First-principles data

According to DFT-LDA, Pca21-phase ZrO2 doped with 3.12% La and 3.12% Y (cation-site basis) and containing 1.56% compensating O vacancies (O-site basis) (unstressed, disorder represented by a single Zr30LaYO63 quasirandom cell) (remark: not checked against measurements) has a calculated band-gap energy (counting any defect levels) of 3.34 eV.
At the hybrid DFT (HSE06) level, an As dopant on an In site (As_In) in zinc-blende InP (F-43m, No. 216) (most stable configuration of each charge state) shows a ΔV_rel (q = +1, EF = EV) of -3.0 Å³, a trace of the relaxation volume tensor for q = +1, EF at the CBM of 11.2 Å³, a rate of change of the formation energy with equibiaxial tensile strain in (001), charge +1, Fermi level at the top of the valence band of 12 meV/% and a linear coefficient of E_f(ε) for uniaxial stress in the [110] direction, ε > 0 in tension, charge state +1, εF at the VBM of 6 meV/%.
At the DFT (r2SCAN) level, a recoiling Al atom in AlN (P6_3mc, No. 186) (wurtzite, coordinated by 4 N, 192-atom supercell at 0 K, recoil direction about 3° from [11-20] and 33° from the direction to a bonded neighbor, impact parameter 0.2 Å with the Al atom 3.1 Å ahead, single trajectory at a recoil energy of 61.6 eV) (remark: not checked against measurements) shows a stored energy of the relaxed damage of 9.56 eV.
At the r2SCAN+rVV10 level, (Gd, Ge)-codoped Hf0.5Zr0.5O2 in the antipolar Pbca structure (12.5% and 6.25% cation substitution, respectively, with compensating vacancies at 3.12% of O sites) (unstressed, disorder represented by a single Hf13Zr13Gd4Ge2O62 quasirandom cell) (remark: not checked against measurements) shows a ΔE relative to the polar Pca2_1 phase of 3.1 meV per formula unit.
According to CCSD(T)//ωB97X-D3(BJ), the protonolysis channel of the gas-phase TaF5 + CH3CH(CH3)OH reaction leading to Ta(CH3CH(CH3)O)F4 + HF (remark: the same calculation in ωB97M-V missed its lab check on activation energies; the saddle lies below the separated products; its basis overbinds saddles with such heavy atoms, so the barrier is probably too low) has an activation enthalpy at 298 K relative to the separated reactants on the singlet surface of -23.3 kJ mol⁻¹.
According to RPBE//r2SCAN+rVV10, the reaction Br(g) → Br(surface) on copper (111) surface, bare before adsorption, with 1.5 × 10¹⁴ Br atoms/cm² adsorbed (0.66 nm² supercell) (remark: r2SCAN+rVV10 missed its lab check) has an average reaction energy from zero to this coverage of -2.44 eV.
At the HSE06 on r2SCAN+rVV10 geometries level, Y/Nb co-doped tetragonal HfO2 (P42/nmc) with 12.5% Y and 12.5% Nb on the cation sites (unstressed, disorder represented by a single Hf24Y4Nb4O64 quasirandom cell) (remark: not checked against measurements) shows a calculated band-gap energy (counting any defect levels) of 4.77 eV.
At the r2SCAN with semicore states level, an O atom (bonded to 1 In and 2 Ga at 1.86 to 2.09 Å) in amorphous In-Ga-Zn oxide (In:Ga:Zn = 2:2:1) (defect-free, quenched sample 3) (remark: such values missed their lab check; a learned potential made the glass) shows an electric quadrupole coupling constant C_Q of the O-17 nucleus of 2.91 MHz.
According to hybrid DFT (HSE06), an Y dopant on a Ga site (Y_Ga) in zinc-blende GaAs (F-43m, No. 216) (each chemical potential set to the energy per atom of the pure element) (remark: a hybrid suits this metal reservoir poorly; not checked against measurements) has a defect formation energy with EF halfway between the VBM and CBM of -0.23 eV, a lowest-formation-energy charge state at midgap of 0.00 e and a formation energy (charge 0, Fermi level at VBM) of -0.23 eV.
According to transition-state theory on rev-vdW-DF2//r2SCAN+rVV10 (no better than guessing on published processes), the initial uptake of tricarbonyl(trimethylenemethane)ruthenium after the inhibitor 1,2,4-triazole (100 Pa; a layer with a one-molecule gap in each cell wherever it stays) on bare Ru(0001) versus amorphous SiO2 with 4.1 OH per nm² (precursor at 10 Pa) (remark: this method missed its lab check on sticking probabilities; first steps on ideal surfaces, not a film's selectivity; one patch of a glass that a learned potential made; the limits are for a further step that takes 1 s or no time; the reference surface relaxed to a lower form; the slab has a lower form; this approach missed its lab check on selectivity; uptake on Ru(0001) is rough) has a lower limit of log10 of the uptake-rate ratio Ru(0001)/SiO2 at 250 °C of 7.8, a lower limit of log10 of the uptake-rate ratio Ru(0001)/SiO2 at 350 °C of 7.1, an upper limit of the log10 uptake-rate ratio Ru(0001)/SiO2 at 250 °C of 10.2 and an upper limit of the log10 uptake-rate ratio Ru(0001)/SiO2 at 350 °C of 11.1.
According to r2SCAN on r2SCAN+rVV10 geometries, N-substituted 2H-WSe2 (P63/mmc, 2.08% of Se replaced, N_N = 6.7×10²⁰ cm⁻³) (bulk layered compound, periodic impurities in the neutral charge state, lattice vectors from r2SCAN+rVV10 before doping, SOC off) (remark: not checked against measurements; its carriers are neither clearly free nor bound) has an energy of the conduction valley at 0.25 of the way from K to H relative to the band edge (undoped host) of 0.255 eV, a change on doping in the energy of the conduction valley at 0.25 of the way from K to H relative to the band edge of -0.110 eV and a depth of the valence valley at K below the valence band edge (undoped host) of 0.224 eV.
At the DFT (PBEsol) level, B-substituted wurtzite Al0.67Sc0.33N (2.08% cation-site substitution) (zero pressure, single Al31Sc16BN48 SQS realization, lowest switching path found with all atoms free to move independently, 48 f.u.) (remark: not checked against measurements) shows an energy barrier for polarization reversal of 51.8 meV per formula unit.
According to r2SCAN on r2SCAN+rVV10 geometries, the reaction Si-O + HF → Si-F + H-O of one molecule with one Si-O bond in glassy Si4O5N2 (site selected as typical, Si–O distance 1.62 Å, first shell of 4 O for the attacked Si and 2 Si for the leaving O, Si–O–Si = 131°) (remark: not checked against measurements; a learned potential made the glass) has a ΔE(free molecule + empty glass → pre-reaction complex) of -0.36 eV.
At the hybrid DFT (HSE06) level, the Σ3 (111)[1-10] symmetric tilt grain boundary in diamond-cubic C (remark: from thin grains and few k-points, so it can be tenths of an eV off) shows a calculated Eg of 5.83 eV, a highest occupied state energy referenced to the bulk valence-band maximum of 0.06 eV and a lowest unoccupied state relative to the bulk CB minimum of 0.53 eV.
At the r2SCAN+rVV10 level, a surface Si atom (bonded to 4 N; 0.6 Å below the adsorbate-free surface's top heavy atom) beside reacted WF6 (split into F4W (on N and Si) and 2 × F (on Si)) on β-Si3N4 (0001) surface without adsorbates (adsorbate coverage of 0.67 per nm²) (remark: the surface is metastable, as it has a lower form; other products may be lower) shows a Si-N bond length (min) of 1.69 Å and a d_max(Si–N) of 1.91 Å.
According to binary-encounter-Bethe (BEB) theory on Hartree-Fock orbitals with an ωB97M-V threshold, gaseous PS (name: phosphorus monosulfide) (remark: not checked against measurements) has a total ionisation cross section σ_ion for 50 eV electrons of 7.21 Å², a total ionisation cross section σ_ion for 70 eV electrons of 7.18 Å², a total ionisation cross section σ_ion for 100 eV electrons of 6.61 Å², a total ionisation cross section σ_ion for 200 eV electrons of 4.85 Å², a total ionisation cross section σ_ion for 500 eV electrons of 2.67 Å² and a total ionisation cross section σ_ion for 1000 eV electrons of 1.58 Å².
At the rev-vdW-DF2 level, the reaction MoCl5* + B* → MoCl4* + BCl* on Mo(321) (remark: the barrier may be far too high, as the path may not begin at the reactant's lowest pose; further bonds break past the saddle) shows a Mo–Cl distance in the transition state, breaking bond of 2.60 Å, a transition-state Cl–B distance for the bond being formed of 2.25 Å, an imaginary frequency of the transition state (magnitude, rigid slab) of 46 cm-1, a net atomic Bader charges summed over the adsorbate in the transition state of -2.17 e and a ZPE correction to the forward barrier of -0.01 eV.
According to ωB97M-V//ωB97X-D3(BJ), the gas-phase dissociation GeF4(SMe2)⁻ (in loosely held pieces) → GeF4⁻ + Me2S (remark: not checked against measurements) has a ΔE_diss(0 K) of 0.35 eV.
At the r2SCAN ΔSCF on r2SCAN+rVV10 geometries level, a C atom (bonded to H and 3 F) of intact adsorbed CHF3 on amorphous Al2O3 with 7.2 F atoms/nm² (adsorbate coverage of 0.90 per nm²) (remark: not checked against measurements; one small patch, and a learned potential made the glass; the surface is metastable, as it has a lower form) shows an initial-state part of the C 1s shift (relative to C bonded to H and 3 F in gaseous CHF3) of 1.36 eV.
According to PBE0-D3(BJ), the gas-phase reaction NiBr → Ni + Br has an initial-state Ni-Br bond length for the ligand that is lost of 2.182 Å, an overall Wiberg-Mayer bond order between the leaving ligand and the rest of the complex of 0.78, a relaxed force constant of the bond that breaks of 206 N/m, a QTAIM charge of the leaving ligand in the reactant of -0.49 e and an electronic dissociation energy to frozen fragments of 334 kJ mol⁻¹.
According to transition-state theory on optB88-vdW//r2SCAN+rVV10, CF3C2H4SH adsorbed on amorphous HfO2 with 6.7 OH per nm² (1.19 nm² cell, gas at 10 Pa) (remark: not checked against measurements; one patch of a glass that a learned potential made) has a log10 θ_mol,eq (fractional, non-reactive) at 250 °C of -4.1.
At the r2SCAN+rVV10 level, W_3 on F-terminated TiN(111), F filling every site of the next N layer (not reacted with the substrate) (remark: this method missed its lab check; rests on an intact structure that is metastable against reacting with the surface; an idealized termination) shows an energy of the heaped or upright form less the flat-lying form of 0.13 eV.
According to B2GP-PLYP-D3(BJ)//ωB97X-D3(BJ), gaseous ZrCpBr3 (name: tribromo(cyclopentadienyl)zirconium) (remark: not checked against measurements) has a vertical ionization energy of 9.48 eV, an adiabatic ionization energy (AIE) of 9.17 eV, a vertical electron affinity of 0.76 eV, an adiabatic electron affinity EA_ad of 1.22 eV and an anion vertical detachment energy of 1.49 eV.
According to HSE06 on r2SCAN geometries, an H atom (neighbours Ga at 1.63 Å (which has 4 O), In at 2.15 Å (5 O); nearest O at 2.49 and 2.53 Å) at an O vacancy holding two H (charge 0; as two H on metals; the missing O was bonded to 2 In, 1 Ga and 1 Zn; nearest metals Ga at 1.7 Å, Zn at 2.1 Å, In at 2.5 Å, In at 2.8 Å and Ga at 2.9 Å) in low-density non-crystalline InGaZnO4 (mass density 5.53 g/cm³) (remark: such values missed their lab check, which had only other elements; a learned potential made the glass) has a ²H C_Q of 0.076 MHz and an electric field gradient asymmetry parameter of 0.09.
According to DFT (r2SCAN), the twin boundary on (021) in MnP-type NiSi (remark: not checked against measurements) has a work of separation into two free surfaces of 3.04 J m⁻².
According to transition-state theory on ωB97M-V//r2SCAN+rVV10, tricarbonyl(cycloheptatriene)molybdenum adsorbed on a full inhibitor layer of acetic acid (bound by AcOH + OH* → C2H3O2* + H2O; 3.4 per nm²) on amorphous SiO2 with 4.1 OH per nm² (1.45 nm² cell) (remark: not checked against measurements; one patch of a glass that a learned potential made; the slab has a lower form; with estimated vibrations) has a kB T² d ln k_des/dT for molecular desorption at 250 °C of 0.69 eV, a base-10 logarithm of the rate constant for desorption of the intact molecule in s⁻¹ at 150 °C of 9.7, a base-10 logarithm of the rate constant for desorption of the intact molecule in s⁻¹ at 250 °C of 11.3 and a base-10 logarithm of the rate constant for desorption of the intact molecule in s⁻¹ at 350 °C of 12.3.
According to DD-RSH-CAM, a Cr dopant on a Cd site (Cr_Cd) in hexagonal CdSe (remark: this method missed its lab check on levels) has an emission FWHM at 300 K for electron capture in charge state +1 of 0.36 eV.
At the DFT (r2SCAN) level, Pca21-phase Hf0.5Zr0.5O2 doped with 12.5% Al and 6.25% Ce (cation-site basis) and containing 3.12% compensating O vacancies (O-site basis) (unstressed, disorder represented by a single Hf13Zr13Al4Ce2O62 quasirandom cell) (remark: not checked against measurements; the polar phase is strongly distorted; uncertain, as one strain is very soft) shows a Hill bulk modulus, BH of 169 GPa and a shear modulus (Voigt–Reuss–Hill average) of 75 GPa.
According to DFT (r2SCAN), an O atom (bonded to 1 In, 1 Ga and 2 Zn at 1.87 to 2.17 Å) in amorphous oxide with a metal composition of In:Ga:Zn = 1:1:2 (no defects, quench #4) (remark: such values missed their lab check; a learned potential made the glass) has an electric quadrupole coupling constant C_Q of the O-17 nucleus of 2.38 MHz and an electric field gradient asymmetry parameter of 0.41.
At the harmonic transition-state theory on r2SCAN+rVV10//rev-vdW-DF2 level, the reaction TaCl5* → TaCl4* + Cl* on N-terminated ε-TaN(10-11) (remark: the same calculation in rev-vdW-DF2 missed its lab check on barriers; it probably has a faster way to split) shows a lg(k_fwd/s⁻¹) at 200 °C of 11.4, a lg(k_fwd/s⁻¹) at 300 °C of 11.4, a lg(k_fwd/s⁻¹) at 400 °C of 11.5, a log10 of the reverse rate constant in s⁻¹ at 300 °C, per site at unit coverages of -5.5 and a log10 of the reactive sticking coefficient at 300 °C of 0.0.
According to ωB97M-V/C-PCM//B3LYP-D4, aqueous-phase Si–O bond scission in the SiO2 cluster model Si(OSiH3)(OH)2-OSiH3 by HO2⁻ without O–O cleavage in the anion (plus 3 explicit H2O, etchant conc. 1 M, proceeding associatively) (remark: this method missed its lab check) has a relative Gibbs energy of the pre-reactive complex (25 °C, separated reactants as zero) of -21.0 kJ mol⁻¹, a Gibbs energy of activation Δ‡G for TS1 measured from the isolated reactants (formation of the Si-O bond, 25 °C) of 20.4 kJ mol⁻¹, a ΔG of the adduct intermediate with respect to the separate reactants at 25 °C of -7.3 kJ mol⁻¹, a Gibbs energy at 25 °C of the second transition state, where the silicon–oxygen bond breaks, referenced to infinitely separated reactants of 39.1 kJ mol⁻¹ and a Gibbs free energy change from the separated reactants to the product complex at 25 °C of -1.2 kJ mol⁻¹.
According to RPBE on rescaled r2SCAN geometries, N trapped at a vacancy of Cu in CuAl2 (I4/mcm, No. 140) (relative to the defect-free crystal, N adjacent to 4 Al, NH3 as N source and H2 as by-product, pure Cu as reservoir for the removed Cu) (remark: not checked against measurements) has a solution energy without ZPE correction of 0.84 eV and a ZPE-corrected solution energy (ZPE from r2SCAN) of 0.44 eV.